Computed values

| Crystal | Space group | System | Theory | Remark | Electron affinity [eV] | lab value |
|---|---|---|---|---|---|---|
| rhombohedral BiAs3 | R-3m, no. 166 | (0001) facet, 3.7-Å-thick slab | v2-sregTM | - | 4.3 | - |
| AgTlI2 | I4/mcm | (101) surface, 11.1 Å film | r²SCAN | - | 3.5 | - |
| HfSnO4 | - | (001) film, about 10 Å thick (on the ordered crystal's own axes) | GAM | - | 4.3 | - |
| orthorhombic ordered Mg0.25Zn0.75O | Cmcm, no. 63 | (110) facet, 11.0-Å-thick slab | GGA-PBEsol | - | 4.0 | - |
| monoclinic Ag2PbBr4 | C2/m, no. 12 | (010) facet, 11.2-Å-thick slab | GGA-PBEsol | - | 3.9 | - |
| lambda-manganese dioxide | - | (001) facet, 6.0-Å-thick slab | r²SCAN | not the ground state | 5.3 | MnO2 (β, P42/mnm): electron affinity = 5.29 eV (pyrolytic, n-type, high vacuum after heat treatment) |
| triclinic Ca2CrN3 | P-1, no. 2 | (100) facet, 9.4-Å-thick slab | r²SCAN | - | 1.7 | - |
| 6H-lead iodide | - | 2D form, 1-layer slab | PBE0@PBE | - | 3.3 | - |
| InGa2BAs4 | R3m | (11-20) surface, 9.8 Å film | r2SCAN+D3(BJ) | - | 4.1 | - |
| monoclinic InTeS | P21/c, no. 14 | (010) facet, 10.4-Å-thick slab | HSE | - | 4.4 | - |
| trigonal MgCd2S2Te | P3m1, no. 156 | (11-20) facet, 8.5-Å-thick slab | HISS+SOC | - | 3.5 | - |
| Ca5Se4Te | I4/m | (001) surface, 6.0 Å film | GGA-PBEsol | - | 2.7 | - |
| monoclinic ordered In0.25Al0.75P | Cm, no. 8 | (010) facet, 7.9-Å-thick slab | HSE | - | 3.5 | - |
| PtPd2Te3Se3 | - | 2D form | HSE | doubtful | 4.0 | - |
| ZnBr2 | - | neutral Zn-on-Br antisite in a sheet, 36-atom cell | HSE | doubtful | 4.1 | - |
| monoclinic Pb4S2SeTe | C2/m, no. 12 | (100) facet, 14.0-Å-thick slab | LDA | - | 4.3 | - |
| Mo5Se9Te | Cm | sheet, 2 layers | rev-vdW-DF2 | doubtful | 4.4 | - |
| ZrS2Br2 | - | Cl-for-Br substitution in a sheet, 25% Cl doping | HSE | doubtful: the result may have an error that comes from the set-up or the analysis | 4.3 | - |
| rhombohedral Cd3Zn2S2Te3 | R3m, no. 160 | (11-20) facet, 6.4-Å-thick slab | GGA-PBEsol | - | 3.8 | - |
| HgSbP | P3m1 | (11-20) surface, 9.6 Å film | GGA-PBEsol | - | 4.2 | - |
| hexagonal CaCuAs | P-6m2, no. 187 | (11-20) facet, 4.1-Å-thick slab | HSE | - | 2.9 | - |
| tetragonal CsAuBr3 perovskite | I4/mmm, no. 139 | (100) facet, 11.5-Å-thick slab | HSE06@PBE | - | 5.1 | - |
| tetragonal Rb2MgCl2Br2 | I4/mmm, no. 139 | (100) facet, 12.5-Å-thick slab | HSE | - | 1.6 | - |
| CsBr2 | I4/mmm | (110) surface, 13.8 Å film | HLE17 | - | 4.7 | - |